formula	case	theory	remark	O-In distance in the product between the atoms that were meant to bond [Å]
fluorinated bixbyite In<sub>2</sub>O<sub>3</sub>(111) with 3.4 F/nm²	ligand transfer F* + HCOOH → HCOO* + HF, which hands HCOO to a top In atom (originally bonded to 3 O and 3 F), periodic surface cell, 1.78 nm² in area	r2SCAN+rVV10	the ligand ends on another atom	4.71